## Li3CaMnAs3 (R-3)
PET-OMat-S (machine-learned potential) results
remark: without LO-TO splitting
top optical phonon: 365 cm⁻¹

## WMoN2 (P-3m1), +2.4% isotropic strain within the (10-10) plane
WC results
density of states within about 0.2 eV of the Fermi level: 0.487 states/eV per atom
mean Fermi velocity: 6.854 10⁵ m/s
energy relative to the unstrained cell: 28.10 meV/atom
mean in-plane stress, positive in tension: 17.77 GPa

## CaZnO2 (P-4m2), +0.75% isotropic strain within the (001) plane
DFT-PBEsol results
strain normal to the (001) plane: -1.879 %

## Co3Pd3Sn2 (R3m)
DFT (LDA) results
density: 10.88 g/cm³
mean distance to the nearest neighbour: 2.503 Å
lattice constant a: 4.292 Å
lattice constant c: 21.05 Å
mean distance from the Pd site to its first shell of neighbours: 2.703 Å

## akimotoite (magnesium metasilicate) (R-3), -2% isotropic strain within the (0001) plane
DFT-PBE results
remark: doubtful
hole mass (harmonic mean over directions): 2.826 m_e

## B2 AlPd, uniaxial strain ε = -1.6% along [110]
PET-OMAD-S (machine-learned potential) results
volume: 14.0 Å³ per atom

## WMoO6 (P42_12)
DFT (LDA) results
lattice constant a: 5.134 Å
lattice constant c: 7.837 Å
density: 6.040 g/cm³
mean distance to the nearest neighbour: 1.808 Å

## Pb4SeSTe2 (P4/mmm)
r2SCAN+rVV10 results
energy of formation: -0.54 eV per atom

## TaOTe (Pmn21)
WC results
density of states within about 0.2 eV of the Fermi level: 0.602 states/eV per atom

## hexagonal trilithium antimonide
DFT-PBE results
lowest optical phonon at the zone centre (negative if imaginary): 54.63 cm⁻¹
mean electronic relative permittivity: 8.266
long-wavelength refractive index (mean over directions): 2.875

## Na2HgGeO4 (Pmm2)
DFT-PBEsol results
lattice constant a: 2.967 Å
lattice constant b: 4.298 Å
lattice constant c: 7.490 Å
density: 6.664 g/cm³
mean distance to the nearest neighbour: 2.095 Å
shortest distance from Na to its first shell of neighbours: 2.166 Å

## TiCo2Ni (P4/mmm)
optB88-vdW results
density of states within about 0.2 eV of the Fermi level: 1.024 states/eV per atom
mean Fermi velocity: 2.308 10⁵ m/s
spin polarisation near the Fermi level: -43.45 %
largest spin moment on one atom: 0.787 μB

## Li2Mn3F8 (R-3m)
rev-vdW-DF2 results
net moment: 1.15 μB per atom

## AlSbO3 (Pm-3m)
revPBE results
energy of formation: -1.64 eV per atom

## ScSbTe3 (Cm), at 1 GPa
PBE+D3(BJ) results
volume: 27.8 Å³ per atom

## Tb2Ni12P7 (P-6)
DFT-PBE results
energy of formation: -0.78 eV per atom